{"compound": "Zr7Pt10", "space_group": "Cmce", "method": "DFT (r2SCAN)", "theoretical density [g/cm^3]": 13.97, "energy above the convex hull of competing phases [meV atom⁻¹]": -12, "cohesive energy of the solid [eV per atom]": 6.87, "density of states at the Fermi energy [per eV per atom]": 0.56}
{"compound": "GdSI", "space_group": "Pmmn", "method": "r²SCAN+rVV10", "modulus of elasticity in shear [GPa]": 14, "Young's modulus [GPa]": 34}
{"compound": "InAsS", "space_group": "Pnma", "method": "vdW-DF3-opt2", "net magnetization [μB per atom]": 0.00}
{"compound": "Sc4TaN5", "space_group": "R-3m", "method": "DFT (r2SCAN)", "modulus of elasticity in shear [GPa]": 168, "Young's modulus [GPa]": 408}
{"compound": "Nb2W3", "space_group": "I4/mmm", "method": "DFT (r2SCAN)", "enthalpy of formation [eV per atom]": -0.05}
{"compound": "Pt2CdSb", "space_group": "Fm-3m", "system": "(331)-oriented surface", "method": "r²SCAN+rVV10", "electron work function [eV]": 4.63}
{"compound": "Pb2Te3", "space_group": "C2/c", "system": "(110)-oriented surface", "method": "r²SCAN+rVV10", "remark": "perhaps lowered by a distortion", "surface energy per unit area [J m⁻²]": 0.38}
{"compound": "ordered Mg0.6Hg0.4Se", "space_group": "Cmc21", "method": "r²SCAN+rVV10", "calculated smallest direct gap [eV]": 1.57}
{"compound": "HfZr2N4", "space_group": "Pnma", "method": "DFT (r2SCAN)", "modulus of elasticity in shear [GPa]": 101, "Young's modulus [GPa]": 262}
{"compound": "Ca4ZnO5", "space_group": "R-3m", "method": "r²SCAN+rVV10", "V/N [Å³ per atom]": 12.7}
{"compound": "Ti3Rh5", "space_group": "Pbam", "method": "DFT (r2SCAN)", "compression modulus [GPa]": 225}
{"compound": "Sr23Hf4RuO32", "space_group": "Cmmm", "system": "(001)-oriented surface", "method": "DFT (r2SCAN)", "surface energy per unit area [J m⁻²]": 0.65}
{"compound": "Bi(N3)3", "space_group": "P-1", "system": "(010) surface", "method": "r²SCAN+rVV10", "VBM depth below vacuum [eV]": 7.28}
{"compound": "SbTe7S16", "space_group": "R-3m", "method": "HSE06+D3", "V/N [Å³ per atom]": 23.3}
{"compound": "Pd9Si2", "space_group": "Pnma", "system": "(100)-oriented surface", "method": "DFT (r2SCAN)", "surface energy per unit area [J m⁻²]": 1.47}
{"compound": "4H hexagonal perovskite barium rhodate", "method": "DFT (r2SCAN)", "theoretical density [g/cm^3]": 6.95, "energy above the convex hull of competing phases [meV atom⁻¹]": 15, "cohesive energy of the solid [eV per atom]": 5.05, "density of states at the Fermi energy [per eV per atom]": 0.49}
{"compound": "Mn6Ga2N", "space_group": "P4/mmm", "method": "DFT (r2SCAN)", "enthalpy of formation [eV per atom]": -0.29}
{"compound": "Hf5Zr20C25O", "space_group": "I4", "system": "no spin", "method": "DFT (r2SCAN)", "enthalpy of formation [eV per atom]": -1.02}
{"compound": "ordered InAs0.5P0.5", "space_group": "P-4m2", "system": "(112)-oriented surface", "method": "r²SCAN+rVV10", "surface energy per unit area [J m⁻²]": 0.76}
{"compound": "SrZrSi2O7", "space_group": "P21/c", "method": "hybrid DFT (HSE06)", "calculated electronic band gap [eV]": 6.73}
{"compound": "hafnium nitride", "space_group": "P63/mmc", "method": "DFT (r2SCAN)", "enthalpy of formation [eV per atom]": -1.95, "lab value": "HfN (Fm-3m): formation enthalpy = -373.6 kJ/mol (298.15 K)"}
{"compound": "V5GeSi2", "space_group": "I4/mcm", "method": "DFT (r2SCAN)", "theoretical density [g/cm^3]": 6.01, "energy above the convex hull of competing phases [meV atom⁻¹]": 32, "cohesive energy of the solid [eV per atom]": 5.09, "density of states at the Fermi energy [per eV per atom]": 0.54}
{"compound": "LuMoO4", "space_group": "P2/c", "method": "r²SCAN+rVV10", "net magnetization [μB per atom]": 0.00}
{"compound": "Zn3P2S8", "space_group": "P-4n2", "method": "r²SCAN+rVV10", "theoretical density [g/cm^3]": 3.13, "energy above the convex hull of competing phases [meV atom⁻¹]": -9, "cohesive energy of the solid [eV per atom]": 3.41}